Computed values

Q: What does RPBE//rev-vdW-DF2 give for NCH2CH2N on the Al/Ni-terminated (110) surface of NiAl (remark: the same calculation in rev-vdW-DF2 missed its lab check)?
A: The formation energy w.r.t. NH3(g) + CH4(g) + H2(g) is 3.44 eV.

Q: What does ωB97M-V//ωB97X-D3(BJ) give for gaseous PbF4 (name: lead tetrafluoride)?
A: The contribution of fluorine 2p atomic orbitals to the molecular orbital that loses an electron on vertical ionization is 97 % and the hole-orbital RMS radius (vertical ionisation) is 1.9 Å.

Task: estimate the PBE0-D3(BJ)/SMD//B3LYP-D4 result for HF + Ge(GeH3)4 → GeF(GeH3)3 + GeH4 (in water) (undissociated molecules at 1 mol/L in pure water, no explicit solvent) (remark: checked against only a few measurements; the continuum hydrates HF too weakly).
Answer: Δ_rG(25 °C) 4.4 kJ/mol

Task: estimate the RPBE + dilute-defect thermodynamics with r2SCAN vibrations result for Al(i) in Zr4Al3 (space group P6/mmm, no. 191) (Al-Al dumbbell on Al's site, oriented about ⟨112⟩) (remark: not checked against measurements).
Answer: base-10 logarithm of the equilibrium number of defects per lattice site at 400 °C in the stoichiometric compound -27.7, log10 of the equilibrium defect concentration per lattice site at 400 °C with 0.2 at.% excess Al -23.7 and log10 of the equilibrium defect concentration per lattice site at 400 °C with 0.2 at.% excess Zr -31.6

Q: What does r2SCAN+rVV10 give for polar orthorhombic (Pca21) HfO2 with Y on 6.25% of the cation sites and Ta on 6.25% of the cation sites ((001) film at 0% biaxial strain, one quasi-random Hf28Y2Ta2O64 cell)?
A: The ECN of Y is 6.8, the d_mean(Y), bond length is 2.256 Å, the ECN of Hf is 6.8, the d_mean(Hf), bond length is 2.132 Å, the ECN of Ta is 6.6 and the d_mean(Ta), bond length is 2.046 Å.

Q: What does DFT-r2SCAN give for an H atom (of a hydroxyl; nearest O at 0.980 and 1.81 Å; its O has Ga at 1.87 Å (which has 4 O), Zn at 2.09 Å (5 O), Ga at 2.29 Å (5 O)) at interstitial H (charge -1; as a hydroxyl; nearest metals Ga at 2.3 Å, Ga at 2.3 Å, Zn at 2.4 Å, Zn at 2.5 Å and In at 3.2 Å) in InGaZnO4 quenched into the amorphous state at 270 K ps⁻¹ (remark: such values missed their lab check, which had only other elements; a learned potential made the glass; metals trap two of the electrons, and in HSE06 such forms are almost never as stable as charge +1; includes a lasting rearrangement of the glass)?
A: The electric quadrupole coupling constant C_Q of the ²H nucleus is 0.244 MHz and the asymmetry parameter of the nuclear quadrupole interaction is 0.07.

Task: estimate the HSE06-D3(BJ)//r2SCAN+rVV10 with a CCSD(T) cluster correction result for the etch step (*O)3SiCl + HCl(g) → (*O)2SiCl2 + *OH (HCl breaking the Si-O back bond) on amorphous SiO2 with 4.1 OH per nm² (at the Si that starts bonded to O at 1.61, O at 1.62, O at 1.64 and Cl at 2.04 Å, whose 1.64 Å bond breaks, 1.45 nm² cell) (remark: not checked against measurements; one patch of a glass that a learned potential made; one site of one small amorphous model; the reference surface relaxed to a lower form; the surface is metastable, as it has a lower form).
Answer: E_ads of the reactant (negative if bound) -0.44 eV and energy change on forming the product from the separated reactants -0.53 eV

Task: estimate the RPBE//rev-vdW-DF2 result for Ru(10-15) with adsorbed Ru(CH3CH) (remark: the same calculation in rev-vdW-DF2 missed its lab check).
Answer: formation energy referenced to solid Ru and gas-phase CH4 and H2 1.79 eV

Q: What does ωB97M-V//r2SCAN+rVV10 give for the reaction [C5H7O2]* + Ru(tmm)(CO)3 → [C5H7O2]Ru(tmm)(CO)2* + CO (Ru(tmm)(CO)3 = tricarbonyl(trimethylenemethane)ruthenium) at a full inhibitor layer of acetylacetone (enol) (bound by Hacac + OH* → C5H7O2* + H2O; 3.1 per nm²) on a-Ta2O5 slab with 4.7 surface OH per nm² (1.27 nm² cell) (remark: not checked against measurements; an unconfirmed saddle; one patch of a glass that a learned potential made; the slab has a lower form)?
A: The energy of the transition state with respect to the separated reactants is 1.49 eV and the activation barrier from the adsorbed state is 2.26 eV.

Task: estimate the DFT-r2SCAN result for a pair of substitutional Mg and S atoms on the Cu sublattice of copper (space group Fm-3m, no. 225) (108-site supercell, 2.63 Å apart, on lattice sites 2.53 Å apart, sharing 4 host neighbours).
Answer: d_min(S-Cu) 2.43 Å and displacement of S from the ideal lattice site 0.15 Å

Task: estimate the DFT-HSE06 result for C(S) in hexagonal cadmium sulfide.
Answer: (+3/+2) charge transition level above the VBM 0.43 eV, (+3/+2) charge transition level below the CBM 1.79 eV, (+2/0) charge transition level above the VBM 0.89 eV, (+2/0) charge transition level below the CBM 1.34 eV, (0/−1) charge transition level above the VBM 1.18 eV and (0/−1) charge transition level below the CBM 1.05 eV

Q: What does r2SCAN-D4/SMD//B3LYP-D4 give for the aqueous cleavage of the Si-N bond of Si(NHSiH3)(NH2)2-NH2 (a cluster model of silicon nitride) by F⁻ (3 further explicit waters, etchant at 1 mol/L, associative path) (remark: this method missed its lab check)?
A: The G_rel of the reactant complex (RC) at 25 °C, with the infinitely separated reactants set to zero is 18.8 kJ/mol, the ΔG‡(TS1) vs. separated reactants (Si–F formation, 25 °C) is 63.0 kJ/mol, the Gibbs free energy of the first intermediate (adduct) relative to the separated reactants at 25 °C is 34.4 kJ/mol, the relative free energy of the second transition structure (H transfer) at 25 °C, with the sum of the isolated reactants set to zero is 32.6 kJ/mol, the Gibbs free energy change from the separated reactants to the second intermediate, an adduct, at 25 °C is 24.7 kJ/mol and the Gibbs free energy of TS3 (Si-N bond cleavage) relative to the separated reactants at 25 °C is 48.2 kJ/mol.

Q: What does DFT-HSE06 give for interstitial O in amorphous In-Ga-Zn oxide (In:Ga:Zn = 3:1:2) (at a site where it rests at charge 0 as a peroxide ion, with O bonded to Ga at 1.86 Å, In at 2.27 Å, and O bonded to Zn at 2.02 Å, In at 2.32 Å) (remark: a learned potential made the glass; not checked against measurements, and a related check on crystals missed; a single hole may be bound too weakly; one site in one model)?
A: The effective Hubbard correlation energy U of the defect is -0.95 eV.

Task: estimate the ωB97M-V/C-PCM//B3LYP-D4 result for neutral Si–O bond hydrolysis in SiF3–OSi(OSiH3)3 (SiO2 cluster model) in water (3 further explicit waters, in pure water, associative path) (remark: this method missed its lab check; the change with temperature is unreliable).
Answer: log10 of the pseudo-first-order Eyring rate constant per bond in s⁻¹ at 80 °C in pure water 4.9 and log10 of the pseudo-first-order Eyring rate constant per bond in s⁻¹ at 160 °C in pure water 4.5

Task: estimate the r2SCAN+rVV10 result for a freestanding (100)-oriented tetragonal ZrO2 (P42/nmc) thin film with a thickness of 4 cation layers (indexed on a 3.6 × 3.6 × 5.2 Å cell, bare) (remark: not checked against measurements; the film left that phase as it relaxed, and what it became depends on the search).
Answer: surface excess energy per unit area relative to the parent crystal, averaged over both sides 1.440 J m⁻², E − E(bulk monoclinic P21/c) 901.5 meV per cation and unsigned vacuum potential jump ΔV_vac between opposite faces 0.00 eV

Task: estimate the RPBE on rescaled r2SCAN geometries result for a free-standing 1.23 nm diameter [100] nanowire of Ir (space group Fm-3m) (32 atoms per repeat, 300 K, current along the wire) (remark: not checked against measurements).
Answer: ballistic quantum conductance at ΔE_F = -0.2 eV 19.4 G₀, ballistic quantum conductance at ΔE_F = -0.1 eV 17.4 G₀, ballistic quantum conductance at ΔE_F = +0.1 eV 16.8 G₀ and ballistic quantum conductance at ΔE_F = +0.2 eV 16.7 G₀

Q: What does HSE06 on r2SCAN geometries give for an In atom (bonded to 5 O at 2.10 to 2.18 Å) (the 3rd highest in coupling of 3 such) in amorphous 10:1:1 indium-gallium-zinc oxide (defect-free, quenched sample 2) (remark: such values missed their lab check, which had only other elements; a learned potential made the glass)?
A: The ¹¹⁵In NQCC (C_Q) is 168 MHz.

Q: What does DFT-HSE06 give for interstitial H in amorphous Ga2O3 (remark: a learned potential made the glass; not checked against measurements; the RPA puts such levels lower in energy)?
A: The SD over samples of ε(+1/-1) (most stable site for each charge, hydride only at q = -1) is 0.18 eV and the σ over samples of E(+1/-1), each charge state at its most stable site is 0.15 eV.

Task: estimate the r2SCAN-D4//ωB97X-D3(BJ) result for gaseous SiCl(OSiH3) (name: chloro(siloxo)silicon) (remark: not checked against measurements).
Answer: vertical IP 9.60 eV, AIE 8.82 eV, electron affinity (vertical) 0.54 eV, EA (adiabatic) 0.87 eV and vertical electron detachment energy of the anion 1.15 eV

Q: What does RPBE + defect scattering theory give for W(Si) in nickel disilicide (space group Fm-3m, no. 225) (remark: not checked against measurements; the real crystal may never be dilute in its defects)?
A: The specific residual resistivity (dilute limit) is 45.4 μΩ cm per at.%.

Task: estimate the PBEsol + Boltzmann transport with a constant mean free path result for LuAuIn (space group P-62m, no. 189) (r2SCAN structure) (remark: the same calculation in r2SCAN missed its lab check; so anisotropic that a polycrystal's value can lie far from the mean).
Answer: weak-field ordinary Hall coefficient at 295 K with the magnetic field along the a axis 2.67 ×10⁻¹⁰ m³/C, ordinary weak-field Hall coefficient at 295 K with the field along the c axis (negative for electron-like carriers) 47.7 ×10⁻¹⁰ m³/C and direction-averaged initial slope dρ_H/dB of the ordinary Hall resistivity at 295 K (negative if electron-like) 17.7 ×10⁻¹⁰ m³/C

Q: What does optB88-vdW//rev-vdW-DF2 give for Rh-adsorbed RhSi(011) (MnP-type, Si-terminated, axes b < a < c) (1.58 nm² cell) (remark: not checked against measurements; lies above a mixture of thinner and denser layers in rev-vdW-DF2)?
A: The average formation energy per adsorbate with respect to solid Rh, 2.5 adsorbates/nm² is 0.48 eV and the average formation energy per adsorbate with respect to solid Rh, 5.1 adsorbates/nm² is 0.45 eV.

Task: estimate the DFT-r2SCAN result for an O atom (bonded to 2 In and 2 Zn; 2.86 Å from the defect) at an O vacancy holding one H (charge +1; as H on metal; the missing O was bonded to 2 In and 1 Zn; nearest metals Zn at 1.9 Å, In at 1.9 Å, In at 2.1 Å, Zn at 3.4 Å and Zn at 3.5 Å) in amorphous oxide of In and Zn in the atomic ratio 1:1 (remark: not checked against measurements; a learned potential made the glass; without the cell's charged background, about 0.2 eV higher per unit of positive charge; with the core hole its sign may differ).
Answer: O 1s binding energy shift without final-state effects, relative to the O average in the defect-free film 0.10 eV and initial-state contribution to the O 1s binding energy shift, referenced to the same atom with no defect present 0.33 eV

Task: estimate the PBE0-D3(BJ)//ωB97X-D3(BJ) result for the gas-phase dissociative electron attachment e⁻ + InMe2(OtBu) → InMe2⁻ + OtBu (remark: not checked against measurements).
Answer: thermochemical reaction threshold ΔE(0 K) 2.13 eV

Task: estimate the HSE06//r2SCAN+rVV10 result for the reaction HF(g) → HF(surface, split or whole) on hydroxylated bixbyite Y2O3(111), with 3.1 bridging OH per nm², after adsorbing 2.1 HF per nm² (1.94 nm² cell) (remark: not checked against measurements).
Answer: average reaction energy from zero to this coverage -2.11 eV and average ΔE of reaction over the coverage range from 1.0 per nm² to the present coverage -2.10 eV

Q: What does CCSD(T)//PBE0-D3(BJ) give for the gas-phase reaction FeBr → Fe + Br (remark: a ground state's spin is unsure; a large T1 diagnostic)?
A: The bond-breaking enthalpy at 298 K is 236.2 kJ/mol.

Task: estimate the PBEsol on rescaled r2SCAN geometries result for vacancy-trapped hydrogen in hafnium (space group P63/mmc, no. 194) (remark: not checked against measurements).
Answer: base-10 logarithm of the number of vacancies per host atom needed to bind half of the hydrogen atoms at 100 °C -6.0, base-10 logarithm of the number of vacancies per host atom needed to bind half of the hydrogen atoms at 400 °C -3.4 and base-10 logarithm of the number of vacancies per host atom needed to bind half of the hydrogen atoms at 800 °C -2.3

Q: What does RPBE give for N_i at the (011) twin in C54 TiSi2 (one solute atom per 1.13 nm², with a the shortest axis and c the longest) (remark: not checked against measurements; the fracture surfaces are metastable)?
A: The Rice-Wang embrittlement energy per solute atom, signed negative for embrittlers and positive for cohesion enhancers, solute not redistributed after cleavage is -1.37 eV.

Task: estimate the r2SCAN+rVV10 result for the etch step (*Ge)2(*GeF)SiF → the surface without it + SiF2(g) (SiF2 leaving, with its neighbour's F; Ge in place of three of the site's Si neighbours) on Si(100)-(2×1) passivated with one F per dimer atom (two per dimer) (1.18 nm² cell) (remark: for the first to leave a perfect terrace).
Answer: ZPE correction to ΔE_r to the separated products -0.11 eV

Q: What does optB88-vdW//rev-vdW-DF2 give for the reaction RhCp(CO)2* → Rh(CO)2* + (Cp)* on Rh(111) precovered with 3.8 NH per nm² (1.57 nm² cell) (remark: the same calculation in rev-vdW-DF2 missed its lab check on clean surfaces' barriers; DFT didn't follow the whole path)?
A: The barrier height from the adsorbed reactant to the transition state is 0.56 eV and the apparent activation barrier, referenced to the gas-phase reactant is -2.35 eV.

Task: estimate the DFT-r2SCAN result for an interstitial H2O (molecular or as 2 OH) in a-In-Ga-Zn-O with In:Ga:Zn = 2:1:3 (at a site beside a void where it rests at charge 0 as two hydroxyls, with O bonded to Zn at 2.16 Å, In at 2.19 Å, Zn at 2.29 Å, and O bonded to Zn at 2.02 Å, Zn at 2.16 Å, In at 2.16 Å, Fermi level at the conduction band minimum, against water vapour) (remark: a learned potential made the glass; not checked against measurements, and a related check on crystals missed; without dispersion; one site in one model).
Answer: formation energy at charge 0 -1.83 eV

Task: estimate the LAK on r2SCAN geometries result for a Ga atom (neighbours O at 1.84, 1.85 and 1.89 Å; nearest metal Zn at 3.12 Å; 1.8 Å from the defect) with the most spin in its sphere at an O vacancy (charge +1; the missing O was bonded to 2 In, 1 Ga and 1 Zn; nearest metals Ga at 1.8 Å, Zn at 1.9 Å, In at 2.7 Å, In at 2.8 Å and Zn at 3.3 Å) in amorphous 2:1:2 indium-gallium-zinc oxide (remark: not checked against measurements; a learned potential made the glass; the isotropic part lacks core polarization; this form is never the stable one in HSE06).
Answer: ⁶⁹Ga isotropic HFC constant 907 MHz, principal value of A(⁶⁹Ga) with the smallest magnitude 856 MHz, intermediate-magnitude principal value of the ⁶⁹Ga hyperfine tensor 857 MHz and largest-magnitude principal value of the ⁶⁹Ga hyperfine tensor 1006 MHz